Calculated properties

1. BaPSe3 (P21/c), (010) surface, 4.1 Å film: PBE mean distance to the closest neighbouring atom 2.442 angstrom, vertical distance between the film's topmost and bottommost nuclei 3.452 angstrom, minimum nearest-neighbour distance 2.207 angstrom